Computed values

formula  functional  remark  diffusion barrier of the Mg_RhV_Rh pair along [1-30] [eV]  diffusion barrier of the Mg interstitial or interstitialcy along [1-30] [eV]
Mg migration along the Σ5 (310)[001] symmetric tilt grain boundary in fcc Rh  r²SCAN  this method missed its lab check  1.34  0.94